Calculated properties

crystal & symmetry & system & theory & highest power factor over relaxation time (300 K) [×10¹⁰ W/(m K² s)] & highest power factor over relaxation time (600 K) [×10¹⁰ W/(m K² s)] & highest power factor over relaxation time (900 K) [×10¹⁰ W/(m K² s)] \\
\hline
CaMg$_2$WN$_4$ & Pmn2$_1$, orthorhombic & p-type carriers & HSE06 with spin–orbit coupling & 24 & 37 & 39 \\